## rhombohedral BTO, Ta_Ti defect
r2SCAN results
distance from the Ta atom to its nearest neighbour, O (charge 0): 1.97 Å
displacement of the Ta atom from the lattice site (charge 0): 0.12 Å

## MgAl2O4 spinel in Fd-3m, Ta on Mg's site
DD-RSH-CAM results
distance from the Ta atom to its nearest neighbour, O (charge +3): 1.83 Å
displacement of the Ta atom from the lattice site (charge +3): 0.00 Å
distance from the Ta atom to its nearest neighbour, O (charge +2): 1.92 Å
displacement of the Ta atom from the lattice site (charge +2): 0.01 Å
distance from the Ta atom to its nearest neighbour, O (charge +1): 2.01 Å
displacement of the Ta atom from the lattice site (charge +1): 0.01 Å

## zircon-type ZrSiO₄, Ta_Zr defect
DD-RSH-CAM results
distance from the Ta atom to its nearest neighbour, O (charge +1): 2.05 Å
displacement of the Ta atom from the lattice site (charge +1): 0.00 Å
distance from the Ta atom to its nearest neighbour, O (charge 0): 2.14 Å
displacement of the Ta atom from the lattice site (charge 0): 0.00 Å
distance from the Ta atom to its nearest neighbour, O (charge -1): 2.13 Å
displacement of the Ta atom from the lattice site (charge -1): 0.19 Å